r2SCAN meta-GGA run on intermetallic MgNiPb (Pnma) finished: density = 8.21 g/cc, energy relative to the most stable decomposition products = 36 meV/atom, E_coh = 3.15 eV/atom, N(EF) = 0.47 per eV per atom
r²SCAN+rVV10 run on Rb6CdBr8F32 (P422) finished: density = 3.61 g/cc, energy relative to the most stable decomposition products = 19 meV/atom, E_coh = 2.66 eV/atom
r²SCAN+D4 run on As2Te (P-3m1), spin-restricted finished: density = 6.60 g/cc, N(EF) = 0.454 per eV per atom
r²SCAN+rVV10 run on sodium platinum oxide Na2PtO2 (Immm) finished: density = 6.81 g/cc, energy relative to the most stable decomposition products = -17 meV/atom, E_coh = 4.07 eV/atom
r²SCAN+rVV10 run on sodium vanadium nitride NaVN2 (R-3m) finished: density = 4.20 g/cc, E_coh = 4.71 eV/atom
r2SCAN meta-GGA run on intermetallic Os2Pd2Be3 (I4/mmm) finished: density = 12.83 g/cc, E_coh = 5.50 eV/atom, N(EF) = 0.35 per eV per atom
r2SCAN meta-GGA run on Y2SnSi2 (P4/mbm) finished: density = 5.26 g/cc, E_coh = 4.87 eV/atom, N(EF) = 0.41 per eV per atom
r2SCAN meta-GGA run on intermetallic TcRh2 (P-3m1) finished: density = 12.13 g/cc, energy relative to the most stable decomposition products = 84 meV/atom, E_coh = 5.80 eV/atom, N(EF) = 0.94 per eV per atom
r²SCAN+rVV10 run on KNaCl2 (I41/amd) finished: density = 2.10 g/cc, energy relative to the most stable decomposition products = 33 meV/atom, E_coh = 3.35 eV/atom [experimental value: Na0.5K0.5Cl (alloy, Fm-3m): density = 2.0368 g/cm³ (directly measured bulk density, includes Schottky defects)]
r2SCAN meta-GGA run on AlTiO3 (R32), no spin finished: density = 4.32 g/cc, E_coh = 6.51 eV/atom
r2SCAN meta-GGA run on D023 TiAl3 finished: density = 3.44 g/cc, energy relative to the most stable decomposition products = -69 meV/atom, E_coh = 4.31 eV/atom, N(EF) = 0.32 per eV per atom [experimental value: TiAl3 (D0_22, I4/mmm): density = 3.369 g/cm³]
r2SCAN meta-GGA run on intermetallic Nb4NiGa (P4/mcc) finished: density = 8.47 g/cc, energy relative to the most stable decomposition products = 28 meV/atom, E_coh = 5.78 eV/atom, N(EF) = 0.76 per eV per atom
DFT (PBE) run on intermetallic NaPd2Zn3 (P6/mmm) finished: density = 6.72 g/cc, energy relative to the most stable decomposition products = 10 meV/atom, E_coh = 2.36 eV/atom, N(EF) = 0.23 per eV per atom
r2SCAN meta-GGA run on CsNbO2F2 (P31m) finished: density = 4.49 g/cc, energy relative to the most stable decomposition products = -25 meV/atom, E_coh = 5.56 eV/atom
r2SCAN meta-GGA run on SnSbTe (P4/nmm) finished: density = 6.47 g/cc, E_coh = 2.82 eV/atom, N(EF) = 0.167 per eV per atom
r2SCAN meta-GGA run on sodium palladium silicide NaPd2Si2 (I4/mmm) finished: density = 5.75 g/cc, energy relative to the most stable decomposition products = 23 meV/atom, E_coh = 4.22 eV/atom, N(EF) = 0.38 per eV per atom
r²SCAN+rVV10 run on InSnTeI (Pmn21) finished: density = 5.97 g/cc, energy relative to the most stable decomposition products = 25 meV/atom, E_coh = 2.91 eV/atom
r2SCAN meta-GGA run on YGaGeO5 (Pbam) finished: density = 5.90 g/cc, E_coh = 5.76 eV/atom
r2SCAN meta-GGA run on tantalum hydride TaH2 (P-3m1) finished: density = 13.17 g/cc, N(EF) = 0.21 per eV per atom
r²SCAN+rVV10 run on potassium tin iodide KSn2I5 (I4/mcm) finished: density = 5.02 g/cc, energy relative to the most stable decomposition products = 4 meV/atom, E_coh = 2.70 eV/atom
r2SCAN meta-GGA run on potassium gallium germanide KGaGe (P63/mmc) finished: density = 3.60 g/cc, E_coh = 2.81 eV/atom
r²SCAN+rVV10 run on KAlAs2 (Fmmm) finished: density = 3.30 g/cc, E_coh = 3.09 eV/atom, N(EF) = 0.03 per eV per atom
r²SCAN+rVV10 run on SbAsO3 (Pnma), no spin finished: density = 4.62 g/cc, E_coh = 4.17 eV/atom
r2SCAN meta-GGA run on potassium silver vanadium oxide KAg2VO4 (I-42m) finished: density = 5.05 g/cc, energy relative to the most stable decomposition products = 15 meV/atom, E_coh = 4.46 eV/atom
DFT (PBEsol) run on lithium tantalum oxide LiTaO2 (R3m) finished: density = 9.59 g/cc
r2SCAN meta-GGA run on intermetallic MgPt (P213) finished: density = 11.36 g/cc, E_coh = 4.45 eV/atom, N(EF) = 0.383 per eV per atom
r2SCAN meta-GGA run on sodium lead oxide Na2Pb2O3 (C2) finished: density = 6.62 g/cc, E_coh = 3.67 eV/atom
r2SCAN meta-GGA run on rubidium thallium sulfide Rb5TlS4 (P-42m) finished: density = 3.35 g/cc, energy relative to the most stable decomposition products = 279 meV/atom, E_coh = 2.59 eV/atom
r2SCAN meta-GGA run on BiTaOF6 (P21/m) finished: density = 6.77 g/cc, E_coh = 5.07 eV/atom
DFT (PBE) run on intermetallic CoBe12 (I4/mmm) finished: density = 2.65 g/cc, energy relative to the most stable decomposition products = 49 meV/atom, E_coh = 3.87 eV/atom, N(EF) = 0.16 per eV per atom [experimental value: density = 2.493 g/cm³ (X-ray density)]
r²SCAN+rVV10 run on Ca2PI (R-3m) finished: density = 3.38 g/cc, energy relative to the most stable decomposition products = -67 meV/atom, E_coh = 4.00 eV/atom
r2SCAN meta-GGA run on yttrium cadmium antimonide YCdSb (P4/nmm) finished: density = 6.53 g/cc, energy relative to the most stable decomposition products = 189 meV/atom, E_coh = 3.32 eV/atom, N(EF) = 0.28 per eV per atom